First-principles data

With r²SCAN+rVV10, we obtain for the reaction PH3(g) + Cl* → PH2* + HCl(g) (exchange with a surface group; the molecule's H atom bonds to the surface group's Cl atom, and the rest of the molecule stays on the surface) at a surface Ga atom on otherwise clean GaP(001)-2×4 with mixed dimers (a neighbouring P bears H, 2.36 nm² cell) (remark: charges from the smooth valence density) an atoms-in-molecules (Bader) charge on the reacting gallium in the activated complex of 0.44 e, an atoms-in-molecules (Bader) charge on the reacting chlorine in the activated complex of -0.46 e, an atoms-in-molecules (Bader) charge on the reacting phosphorus in the activated complex of 0.58 e and an atoms-in-molecules (Bader) charge on the reacting hydrogen in the activated complex of 0.34 e.
With r²SCAN+rVV10//rev-vdW-DF2, we obtain for CH2CNH adsorbed on CoSi2(110) exposing both Co and Si atoms (remark: the same calculation in rev-vdW-DF2 missed its lab check on binding energies) an adsorption Gibbs free energy ΔG_ads(T, p) at T = 200 °C and p = 10 Pa, harmonic approximation of -1.24 eV, an adsorption Gibbs free energy ΔG_ads(T, p) at T = 300 °C and p = 10 Pa, harmonic approximation of -0.95 eV and an adsorption Gibbs free energy ΔG_ads(T, p) at T = 400 °C and p = 10 Pa, harmonic approximation of -0.67 eV.
With r2SCAN, we obtain for an O atom (bonded to 2 Ga and 2 Zn; to 2 Ga and 1 Zn without the defect; 2.56 Å from the defect) at an O vacancy holding one H (charge -1; as H on metal; the missing O was bonded to 2 Ga and 2 Zn; nearest metals Zn at 1.3 Å, Ga at 1.9 Å, Ga at 2.4 Å, Zn at 2.5 Å and Zn at 2.9 Å) in amorphous In-Ga-Zn oxide (In:Ga:Zn = 1:1:4) (remark: not checked against measurements; a learned potential made the glass; metals trap two of the electrons, and in HSE06 such forms are almost never as stable as charge +1; without the cell's charged background, about 0.2 eV higher per unit of positive charge; with the core hole its sign may differ) an initial-state O 1s binding energy relative to the average for oxygen in the defect-free film of 0.45 eV and an initial-state oxygen 1s core-electron binding energy minus that of the same atom without the defect of 0.03 eV.
With PBEsol ΔSCF on r²SCAN+rVV10 geometries, we obtain for a C atom (in a molecule with no bond to the surface; bonded to 3 H and C; C-C 1.54 Å; one of 5 alike) of intact adsorbed 2,2,6,6-tetramethyl-3,5-heptanedione (enol) on (101) surface of α-cristobalite SiO2 bearing 2.4 trimethylsiloxy and 2.4 OH groups per square nanometer (coverage = 0.61/nm2) (remark: not checked against measurements; one of several forms of this termination) a core-level C 1s binding-energy shift (relative to C bonded to 3 H and C in gaseous Hthd, a weighted mean over 6 such atoms) of -0.27 eV.
With B3LYP-D4/C-PCM with no outer waters, we obtain for aqueous-phase [Co(C3H2O4)2(H2O)2]− (octahedral, singlet, ligand bound by 4 carboxyl O; ligand, in any protonation state: malonate) a highest harmonic vibrational frequency of 3793 cm^-1.
Calculations on Os solute in nickel monosilicide (Pnma, No. 62) (chemical potentials bounded by the elemental phases or spontaneous vacancy formation, competing compounds not considered) with optB86b-vdW on r²SCAN geometries (remark: not checked against measurements) yield an activation energy for interstitial diffusion at equilibrium under Ni-rich conditions, referenced to the most stable site of 3.76 eV and an activation energy for interstitial diffusion at equilibrium under Si-rich conditions, referenced to the most stable site of 4.75 eV.
With RPBE//r²SCAN+rVV10, we obtain for the removal of one surface atom as Rh(g) on initially bare Rh(100), after adsorbing 10.5 N per nm² (1.15 nm² cell) (remark: not checked against measurements; a rebuilt layer, which a real surface needn't reach; an upper bound; r2SCAN+rVV10's magnetism here may be an artefact) an energy of removal at the most favourable site found, using surface ligands where any are needed of 5.63 eV.
With rev-vdW-DF2, we obtain for an ordered monolayer of the aminosilane C6H17NSi (O-H* + R-SiMe2(NMe2) → O-SiMe2R* + HNMe2, R = ethyl) on 4H-SiC(0001) with one OH on every top-layer Si atom (2.44 × 10¹⁴ molecules/cm², 1 per cell) (remark: not checked against measurements; on the hexagonally stacked one of this polytype's two terraces) an energy of reaction per attached molecule starting from the unfunctionalised substrate and the gas (negative if downhill) of -0.22 eV and a reaction energy per unit area relative to the uncoated surface and gas-phase molecules (negative = favorable) of -0.5 eV/nm².